Calculated properties

NaFe4In2SbO12 (Pmna), (010) surface by r2SCAN+U => surface formation energy 1.20 J m⁻²